Computed values

Formula	Space group	Case	Method	Electron work function [eV]
CuNi2Ti	Pmmn	(121) slab, spin-restricted	r2SCAN+rVV10	4.6
Li2Mg2Ag5	I4/mmm	(109) surface	r2SCAN	3.8